{"formula": "MgSe2Zn", "sg": "R-3m", "xc": "ωB97X", "theoretical minimum direct band gap [eV]": 5.838}